According to transition-state theory on rev-vdW-DF2//r2SCAN+rVV10 (no better than guessing on published processes), the initial uptake of bis(ethylcyclopentadienyl)ruthenium after the inhibitor butylphosphonic acid (100 Pa; a layer with a one-molecule gap in each cell wherever it stays) on clean Ru(0001) vs. amorphous HfO$_{2}$ with 6.7 OH/nm² (p$_{precursor}$ = 10 Pa) (remark: this method missed its lab check on sticking probabilities; first steps on ideal surfaces, not a film's selectivity; one patch of a glass that a learned potential made; this approach missed its lab check on selectivity; uptake on HfO2 is rough; uptake on Ru(0001) is rough) has a log10 of the uptake rate on Ru(0001) over that on HfO2 (150 °C) of -6.0 and a log10 of the uptake rate on Ru(0001) over that on HfO2 (250 °C) of -4.8.